Calculated properties

amorphous In-Ga-Zn oxide (In:Ga:Zn = 2:1:3), O atom (bonded to 3 In and 1 Ga; 3.55 Å from the defect) at an O vacancy holding two H (charge +2; as one H on metal and a hydroxyl; the missing O was bonded to 1 In and 2 Zn; nearest metals Zn at 1.9 Å, In at 2.2 Å, Zn at 2.4 Å, In at 3.1 Å and Zn at 3.6 Å); LAK on r2SCAN geometries (remark: such values missed their lab check; a learned potential made the glass); electric quadrupole coupling constant C_Q of the O-17 nucleus: -3.17 MHz
amorphous phase of In-Ga-Zn-O with 10:1:1 cation stoichiometry, O atom (bonded to 3 In and 1 Zn; 2.90 Å from the defect) at interstitial H (charge +1; as a hydroxyl; nearest metals Zn at 2.2 Å, In at 2.6 Å, In at 2.7 Å, In at 2.8 Å and In at 2.9 Å); r2SCAN (remark: such values missed their lab check; a learned potential made the glass; the sign means little, as η is near 1); electric quadrupole coupling constant C_Q of the O-17 nucleus: -0.86 MHz; quadrupolar asymmetry parameter ηQ: 0.93
low-density amorphous structure of InGaZnO4 at 5.53 grams per cubic centimetre, O atom (bonded to 1 In, 1 Ga and 1 Zn; 3.09 Å from the defect) at an O vacancy holding one H (charge +1; as H on metal; the missing O was bonded to 1 In, 1 Ga and 2 Zn; nearest metals Ga at 1.9 Å, Zn at 2.0 Å, In at 2.3 Å, Zn at 2.6 Å and Ga at 3.5 Å); LAK on r2SCAN geometries (remark: such values missed their lab check; a learned potential made the glass); electric quadrupole coupling constant C_Q of the O-17 nucleus: 4.57 MHz
amorphous phase of In-Ga-Zn-O with 2:1:1 cation stoichiometry, O atom (bonded to 4 In; 2.91 Å from the defect) at an O vacancy holding one H (charge -1; as H on metal; the missing O was bonded to 3 In and 1 Zn; nearest metals Zn at 1.8 Å, In at 2.2 Å, In at 2.7 Å, In at 2.8 Å and In at 3.4 Å); r2SCAN (remark: such values missed their lab check; a learned potential made the glass; it may ionize in a larger cell; metals trap two of the electrons, and in HSE06 such forms are almost never as stable as charge +1); electric quadrupole coupling constant C_Q of the O-17 nucleus: 2.48 MHz; quadrupolar asymmetry parameter ηQ: 0.59
amorphous indium zinc oxide with an atomic In:Zn ratio of 1:1, O atom (bonded to 1 In and 3 Zn; 3.69 Å from the defect) at interstitial H (charge +1; as a hydroxyl; nearest metals Zn at 2.4 Å, Zn at 2.6 Å, In at 2.6 Å, In at 2.8 Å and In at 3.0 Å); r2SCAN (remark: such values missed their lab check; a learned potential made the glass); electric quadrupole coupling constant C_Q of the O-17 nucleus: -1.73 MHz; quadrupolar asymmetry parameter ηQ: 0.75
amorphous phase of In-Ga-Zn-O with 3:1:2 cation stoichiometry, O atom (bonded to 2 In and 1 Ga; to 3 In and 1 Ga without the defect; 3.12 Å from the defect) at an O vacancy (charge 0; the missing O was bonded to 2 In, 1 Ga and 1 Zn; nearest metals In at 1.5 Å, In at 1.7 Å, Ga at 2.3 Å, Zn at 2.9 Å and Ga at 3.4 Å); r2SCAN (remark: such values missed their lab check; a learned potential made the glass; includes a lasting rearrangement of the glass); electric quadrupole coupling constant C_Q of the O-17 nucleus: -3.83 MHz; quadrupolar asymmetry parameter ηQ: 0.16
amorphous phase of In-Ga-Zn-O with 4:1:1 cation stoichiometry, O atom (bonded to 3 In and 1 Zn; 2.61 Å from the defect) at an O vacancy holding one H (charge -1; as H on metal; the missing O was bonded to 2 In, 1 Ga and 1 Zn; nearest metals Zn at 1.8 Å, In at 1.8 Å, Zn at 2.5 Å, In at 2.7 Å and In at 3.5 Å); HSE06 on r2SCAN geometries (remark: such values missed their lab check; a learned potential made the glass; it may ionize in a larger cell; metals trap two of the electrons, and in HSE06 such forms are almost never as stable as charge +1); electric quadrupole coupling constant C_Q of the O-17 nucleus: 2.55 MHz
amorphous phase of In-Ga-Zn-O with 1:1:4 cation stoichiometry, O atom (bonded to 1 Ga and 2 Zn; 3.72 Å from the defect) at interstitial H (charge -1; as a hydroxyl; nearest metals Zn at 2.4 Å, Zn at 2.6 Å, Zn at 2.6 Å, Ga at 2.7 Å and In at 2.7 Å); r2SCAN (remark: such values missed their lab check; a learned potential made the glass; the structure isn't a minimum in HSE06; it may ionize in a larger cell; metals trap two of the electrons, and in HSE06 such forms are almost never as stable as charge +1); electric quadrupole coupling constant C_Q of the O-17 nucleus: 4.23 MHz; quadrupolar asymmetry parameter ηQ: 0.46
amorphous In2O3, O atom (bonded to 4 In; to 3 In without the defect; 3.28 Å from the defect) at interstitial H (charge -1; as a hydroxyl; nearest metals In at 2.6 Å, In at 2.6 Å, In at 2.8 Å, In at 2.9 Å and In at 3.0 Å); HSE06 on r2SCAN geometries (remark: such values missed their lab check; a learned potential made the glass; it may ionize in a larger cell; metals trap two of the electrons, and in HSE06 such forms are almost never as stable as charge +1; includes a lasting rearrangement of the glass); electric quadrupole coupling constant C_Q of the O-17 nucleus: 2.31 MHz
amorphous phase of In-Ga-Zn-O with 1:3:6 cation stoichiometry, O atom (neighbours Ga at 1.84 Å (which has 4 O), Zn at 1.89 Å (3 O), In at 2.06 Å (5 O); 2.56 Å from the defect) at an O vacancy (charge +2; the missing O was bonded to 1 In and 3 Zn; nearest metals Zn at 2.2 Å, In at 2.4 Å, Zn at 2.8 Å, Ga at 3.0 Å and Zn at 3.0 Å); r2SCAN (remark: such values missed their lab check; a learned potential made the glass); electric quadrupole coupling constant C_Q of the O-17 nucleus: 6.26 MHz; quadrupolar asymmetry parameter ηQ: 0.12
amorphous gallium zinc oxide with an atomic Ga:Zn ratio of 2:1, O atom (bonded to 2 Ga and 1 Zn at 1.83 to 1.96 Å), defect-free, melt-quenched sample 1; r2SCAN with semicore states (remark: such values missed their lab check; a learned potential made the glass); electric quadrupole coupling constant C_Q of the O-17 nucleus: 6.53 MHz
amorphous Ga-Zn oxide (Ga:Zn = 5:1), O atom (bonded to 2 Ga and 1 Zn; to 3 Ga and 1 Zn without the defect; 2.08 Å from the defect) at an O vacancy holding two H (charge +2; as one H on metal and a hydroxyl; the missing O was bonded to 3 Ga; nearest metals Ga at 1.8 Å, Ga at 1.9 Å, Ga at 2.2 Å, Ga at 3.4 Å and Ga at 3.7 Å); LAK on r2SCAN geometries (remark: such values missed their lab check; a learned potential made the glass); electric quadrupole coupling constant C_Q of the O-17 nucleus: 5.93 MHz
amorphous indium gallium oxide with an atomic In:Ga ratio of 3:1, O atom (bonded to 2 In and 1 Ga; 3.73 Å from the defect) at an O vacancy (charge 0; the missing O was bonded to 1 In and 2 Ga; nearest metals Ga at 2.0 Å, In at 2.0 Å, Ga at 2.7 Å, Ga at 3.2 Å and In at 3.5 Å); HSE06 on r2SCAN geometries (remark: such values missed their lab check; a learned potential made the glass); electric quadrupole coupling constant C_Q of the O-17 nucleus: 4.73 MHz
non-crystalline Ga2O3, O atom (bonded to 3 Ga at 1.87 to 1.93 Å) (the higher in coupling of 2 such), defect-free, melt-quenched sample 4; r2SCAN (remark: such values missed their lab check; a learned potential made the glass); electric quadrupole coupling constant C_Q of the O-17 nucleus: 4.67 MHz; quadrupolar asymmetry parameter ηQ: 0.55
amorphous indium zinc oxide with an atomic In:Zn ratio of 1:2, O atom (bonded to 4 Zn at 1.92 to 2.01 Å), defect-free, melt-quenched sample 2; r2SCAN with semicore states (remark: such values missed their lab check; a learned potential made the glass); electric quadrupole coupling constant C_Q of the O-17 nucleus: 2.23 MHz
amorphous phase of In-Ga-Zn-O with 5:1:6 cation stoichiometry, O atom (bonded to 2 In, 1 Ga and 1 Zn at 1.84 to 2.47 Å), defect-free, melt-quenched sample 4; r2SCAN (remark: such values missed their lab check; a learned potential made the glass); electric quadrupole coupling constant C_Q of the O-17 nucleus: 3.06 MHz; quadrupolar asymmetry parameter ηQ: 0.74